Q: What does GGA-PBE give for Sn substituting for Ga in a sheet of GaSe (1 in 18)?
A: The a is 3.860 Å, the height difference Δz between the highest and lowest atoms is 5.007 Å, the mean dopant-site bond length (CN = 4) is 2.716 Å and the relative variation of the area per atom is 1.856 %.

Q: What does HSE06+D3(BJ) give for the (100) surface of Zr4CP4 (space group I4/mmm) (4.6 Å film)?
A: The EA is 3.42 eV.

Q: What does HSE06@PBE give for N substituting for O (next to 2 Ta) in TaNbO5 (space group Pm) (1 in 20)?
A: The calculated energy gap between occupied and unoccupied states is 2.108 eV, the net magnetic moment of the simulation cell (spin only) is 1 μB and the maximum spin magnetic moment on a single atom is 0.264 μB.

Task: estimate the GGA-PBE result for ZnPbO2 (space group P4mm, No. 99).
Answer: calculated smallest valence-to-conduction band gap at the same k-point 1.816 eV

Q: What does r2SCAN+rVV10 give for Mo2Te3S (space group Cm)?
A: The a is 28.59 Å, the cell length b is 3.443 Å, the lattice parameter c is 5.953 Å, the density is 7.013 g/cc, the ⟨d_NN⟩ is 2.563 Å and the lattice angle β of the conventional cell is 101.3 deg.

Q: What does revPBE+D3(BJ) give for a neutral oxygen-site vacancy (VO) (site 2 of 3) in ordered Ge0.25Si0.75O2 (space group Immm, No. 71) (supercell size: 36 atoms, reference: pure elements) (remark: doubtful: it includes the strain energy of another functional's geometry)?
A: The formation energy is 6.53 eV.

Task: estimate the r2SCAN meta-GGA result for monoclinic Nb6C5.
Answer: near-Fermi-level density of states (DOS, window half-width ≈ 0.4 eV) 0.330 states/eV per atom

Q: What does GGA-PBE give for a (110)-oriented zinc-blende GaN surface (11.2 Å thick film)?
A: The ⟨d_NN⟩ is 1.934 Å, the slab thickness between the outermost nuclei is 9.727 Å and the minimum distance between any two atoms is 1.862 Å.

Task: estimate the GGA-PBEsol result for a (11-20)-oriented YLaO3 surface (space group P3m1, No. 156) (3.8 Å thick film).
Answer: ⟨d_NN⟩ 2.158 Å, slab thickness between the outermost nuclei 2.416 Å and minimum distance between any two atoms 2.116 Å

Task: estimate the r2SCAN+D3(BJ) result for a (110)-oriented zinc-blende SnC surface (space group F-43m, No. 216) (slab thickness 9.0 Å, H-passivated).
Answer: EA 2.71 eV

Q: What does SevenNet-0 (machine-learned potential) give for AgNa5K2Se4 (space group Cm, No. 8)?
A: The Hill-averaged shear modulus G_H is 11.62 GPa, the Young's modulus E in the Hill approximation is 29.56 GPa and the largest normal-mode wavenumber at the simulation cell's Brillouin-zone center is 198.5 1/cm.

Q: What does GGA-PBE give for B2 CoAl (space group Pm-3m)?
A: The near-Fermi-level density of states (DOS, window half-width ≈ 0.2 eV) is 0.444 states/eV per atom and the Fermi velocity averaged over the Fermi surface is 3.119 10⁵ m/s.

Q: What does GGA-PBE give for indium at the gallium position (InGa) in B2 GaNi (1 of 16 replaced)?
A: The near-Fermi-level density of states (DOS, window half-width ≈ 0.4 eV) is 0.473 states/eV per atom.

Q: What does r2SCAN+D3(BJ) give for 2H-NbS2 (space group P63/mmc)?
A: The ΔH_f is -1.28 eV per atom.
Experiment gives NbS2 (phase not stated) a formation enthalpy of -356 kJ/mol (298.15 K).

Task: estimate the GGA-PBE result for Al substituting for Ge (site 7 of 9) in Ge3C (space group Cm) (5.56% Al).
Answer: a 12.14 Å, cell length b 3.542 Å, lattice parameter c 10.77 Å, mean dopant–nearest-neighbour distance 1.986 Å and relative variation of the volume per atom -1.050 %

Task: estimate the PBE+D3(BJ) result for a free-standing 2D crystal of ordered Hf0.4Zr0.2Ti0.4S2 (space group C2, No. 5) (number of layers: 2).
Answer: calculated energy gap 0.52 eV